Calculated properties

r2SCAN meta-GGA predicts that an O atom (bonded to 1 In, 2 Ga and 1 Zn; 3.51 Å from the defect) at interstitial H (charge -1; as H on metal; nearest metals In at 1.8 Å, Zn at 2.0 Å, Zn at 2.5 Å, Ga at 3.2 Å and Zn at 3.2 Å) in a-InGaZnO₄ cooled at a rate of 270 × 10¹² K/s (remark: such values missed their lab check; a learned potential made the glass; usually not the lowest form at this charge; includes a lasting rearrangement of the glass) has a C_Q(¹⁷O) of 2.79 MHz and an electric-field-gradient (EFG) asymmetry η of 0.36.